Simulation summary

Crystal & Space group & System & Theory & Remark & log10 of the equilibrium defect concentration per lattice site at 400 °C in the stoichiometric crystal & Base-10 logarithm of the equilibrium number of defects per lattice site at 400 °C in off-stoichiometric material with 0.2 at.% excess aluminum & Base-10 logarithm of the equilibrium number of defects per lattice site at 400 °C in off-stoichiometric material with 0.2 at.% excess calcium \\
\hline
Al2Ca & Fd-3m & interstitial Al, Al-Al dumbbell on Al's site, lowest such form found & r2SCAN + dilute-defect thermodynamics with r2SCAN vibrations & not checked against measurements & -19.5 & -17.2 & -22.7 \\